DFT results

WMoS3Se, neutral antisite S on the W sublattice (SW) in a sheet, 36-atom host supercell by r2SCAN (remark: doubtful) -> IP 5.64 eV
FeTa2O6 (ferrous tantalate) (#12), (010)-oriented surface, t_film = 5.6 Å by r2SCAN -> net spin moment 0.44 μB/atom
Y2CoAl (#123) by PBEsol -> bulk elastic modulus 77 GPa
C15 TaV2 by vdW-DF3-opt1 -> density of states within about 0.4 eV of the Fermi energy 1.345 states/eV per atom
SrZrPI (#160), (11-20)-oriented surface, t_film = 8.1 Å by HSE06 -> calculated direct band gap 0.287 eV
Cd4HgSeTe4 (#44) by HSE06 -> ΔHf -0.55 eV per atom
Pb2CdS3 (#71), (100)-oriented surface, t_film = 8.0 Å by WC (remark: doubtful: it includes the strain energy of another functional's geometry) -> surface energy σ 0.46 J/m^2
CuAgAl2Te4 (#82) by BEEF-vdW -> bulk elastic modulus 43 GPa
La6CO5 (#12), (010)-oriented surface, t_film = 16.4 Å by WC -> work function φ 0.87 eV
MoRu3Al2 (#123) by PBEsol -> ΔHf -0.45 eV per atom
Y5Te (P4/mmm) by PET-OMat-S (machine-learned potential) (remark: without LO-TO splitting) -> maximum zone-center phonon frequency (no LO-TO splitting) 150 1/cm
Ti3B4 (#12), Au at the Ti position (AuTi) (7-fold site), 1-in-15 replacement by r2SCAN -> density of states within about 0.4 eV of the Fermi energy 0.332 states/eV per atom
Ca5Ga2Al (#69), Zn at the Ga position (ZnGa), 1-in-8 replacement by r2SCAN+SOC (remark: doubtful: it includes the strain energy of another functional's geometry) -> energy of substitution 0.71 eV
Chevrel phase PuMo6Se8 (#148), neutral missing Se atom (VSe) (3-fold site), 30-atom supercell, referenced to the pure elements by SevenNet-l3i5 (machine-learned potential) -> E_f 2.20 eV
ordered SrSe0.8Te0.2 (#87) by HSE12s+SOC -> calculated direct band gap 3.082 eV
Pd6SnSb2 (P-62m), (10-10) surface, 6.4 Å film by r2SCAN+SOC -> surface energy σ 1.07 J/m^2
Ba2MgS2I2 (I4/mmm), (100) surface, 12.4 Å film by PBEsol -> E_vac − E_CBM 2.44 eV
CaPtGe (#198) by r2SCAN -> density of states within about 0.4 eV of the Fermi energy 0.275 states/eV per atom, Hill-averaged shear modulus GH 13.14 GPa, E_Hill 37.42 GPa, elastic modulus C11 88.34 GPa, elastic modulus C12 79.60 GPa, elastic modulus C44 26.29 GPa
ordered HfS1.25Te0.75 (#6), neutral missing S atom (VS) (site 1 of 5), 24-atom supercell, referenced to the pure elements by LDA (remark: doubtful: it includes the strain energy of another functional's geometry) -> E_f 4.77 eV
HfCrAlC (P-6m2) by r2SCAN+rVV10 -> density of states within about 0.4 eV of the Fermi energy 0.355 states/eV per atom, DOS spin polarization near EF 13.07 %, largest local spin magnetic moment μ_spin 1.946 μB
BaPdSi3 (I4mm), (100) surface, 6.6 Å film by HSE06 (remark: doubtful: it includes the strain energy of another functional's geometry) -> surface energy σ 0.83 J/m^2
GeTe2 (germanium ditelluride) (#122), (110)-oriented surface, t_film = 20.5 Å by SCAN+rVV10 -> E_vac − E_CBM 4.80 eV
Co3Pd2Ni3 (P3m1) by PBEsol -> density of states within about 0.4 eV of the Fermi energy 1.193 states/eV per atom, DOS spin polarization near EF -68.05 %, largest local spin magnetic moment μ_spin 1.830 μB
PtNi2Cu3Al6 (#99) by r2SCAN -> density of states within about 0.4 eV of the Fermi energy 0.245 states/eV per atom
δ′-NbN (P63/mmc), Pt substituting for Nb, 1 in 18 by r2SCAN -> density of states within about 0.4 eV of the Fermi energy 0.220 states/eV per atom
Sc2Si2O7 (scandium pyrosilicate) (#14) by r2SCAN -> Si–neighbour distance averaged over the 4 closest atoms 1.626 Å
Pt2CuAl (#123), Ca at the Pt position (CaPt), 1-in-16 replacement by HSE06 -> energy of substitution 2.19 eV
W4Mo5 (I4/mmm), (110) surface, 20.0 Å film by r2SCAN -> average nearest-neighbor distance 2.702 Å, z_max − z_min of the slab's atomic positions 17.72 Å, shortest interatomic distance 2.658 Å
ThSi2-type yttrium disilicide (#141), Ag at the Y position (AgY), 1-in-18 replacement by PBEsol -> energy of substitution 3.93 eV
V2O5 (divanadium pentoxide) (#12), sheet, layer count 2 by HSE06+D3 -> calculated energy gap 3.63 eV; vs expt.: V2O5 (Pmmn): band gap 2.17 eV (n-type, bulk oxide)
Y3Cu2Au (#123) by PET-MAD-S 1.6 (machine-learned potential) -> bulk elastic modulus 74 GPa
CoNiSn4 (R-3m), (11-20) surface, 8.7 Å film by r2SCAN+rVV10 (remark: doubtful: it includes the strain energy of another functional's geometry) -> surface energy σ 1.09 J/m^2